Simulation summary

GaAl₃P₂Bi₂ [R3m] by PBEsol+D3 => atomic volume 25.7 Å³/atom
CuAlSnS₄ [I4̄] by DFT-PBEsol (remark: without LO-TO splitting) => highest Γ-point phonon frequency 428 cm^-1
B₄NPAs₂ [P4̄m2] by DFT-r2SCAN => mass density 4.450 g cm⁻³, mean nearest-neighbour distance 1.901 Å, length of lattice vector a 3.159 Å, c-axis lattice parameter 8.901 Å, avg. 1NN shell distance (B site) 1.913 Å
Mg₂CdZnSe₃S [Amm2] by DFT-PBEsol => me* 0.15 m0
In₂Al₄P₃Sb₃ [P3m1] by DFT-r2SCAN => atomic volume 26.5 Å³/atom
Na₂CdCl₄ [Cmmm] by PBEsol+D3(BJ) => static relative permittivity 5.5
HfZrNiS₄ [Cm], +1% biaxial strain in the (001) plane by DFT-HSE06 => computed smallest direct gap 0.922 eV, ΔE vs. the undeformed cell 1.808 meV/atom, ⟨σ∥⟩ (tension positive) 1.514 GPa
BiTeF [P3m1], +1.6% uniaxial strain along [11-20] by DFT (LDA) (remark: doubtful: it relaxed to a cell whose proportions differ from the given one's by over 8%) => ΔE vs. the undeformed cell 1.128 meV/atom, stress along the uniaxial loading direction (positive for tension) 0.992 GPa
Ti3Mn2Fe [P4/mmm] by DFT-PBEsol (remark: without LO-TO splitting) => highest Γ-point phonon frequency 336 cm^-1
Lu₃Zr [Pm3̄m] by SOGGA => lowest zone-center optical phonon frequency (negative if imaginary) 97.41 cm^-1
MgSc₂GeO₆ [R3] by DFT-HSE06 => computed band-gap energy 6.27 eV
CaScZn₄ [Pmmm], +1% biaxial strain in the (001) plane by DFT-r2SCAN (remark: without LO-TO splitting) => highest Γ-point phonon frequency 226 cm^-1
Mg2Ti2Pd [I4/mmm] by DFT-PBEsol => ΔHf -0.11 eV/atom
MgHg2ZnTe4 [I-42m] by PET-OMat-S (machine-learned potential) => G_VRH 15.02 GPa, Young's modulus E in the Hill approximation 39.54 GPa, elastic tensor component C11 48.39 GPa, elastic tensor component C12 30.28 GPa, elastic tensor component C13 29.74 GPa, elastic tensor component C33 45.99 GPa
IrPtGeSi [Pmc2₁] by DFT-PBEsol => electronic density of states near the Fermi level (within about 0.2 eV) 0.145 states/eV per atom, G_VRH 89.98 GPa, Young's modulus E in the Hill approximation 233.4 GPa, Poisson's ratio (Hill) 0.297, longitudinal wave speed cL in a polycrystal 4.828 km/s, transverse sound velocity vt of the polycrystalline aggregate 2.594 km/s
ZrTi2SnS8 [P2/m], +1.5% biaxial strain in the (001) plane, other dimensions held by HSE06+D3(BJ) => computed band-gap energy 0.66 eV